Computed values

crystal  space group  system  functional  result
H3PO4  Cm  at 4 GPa  HSE06+D3  calculated band gap Eg 8.10 eV
Pt2AgAuGa4  Pm  -  PET-OMat-S (machine-learned potential)  volume per atom 17.4 Å³/atom